crystal, space group, system, method, local spin population from Voronoi analysis [electrons], atomic s spin population ρs (PAW sphere) [electrons], atomic p spin population ρp (PAW sphere) [electrons], d contribution to the site's PAW-sphere spin magnetisation [electrons], f-orbital spin population in the atom's PAW sphere [electrons]
diamond cubic Si, Fd-3m, "interstitial Y, charge +2, spin 1/2, about C3v symmetry, nucleus: Y with 10 Si at 2.55 to 2.87 Å, part of the defect and with the most spin", HSE06, 0.194, 0.003, 0.013, 0.179, 0.001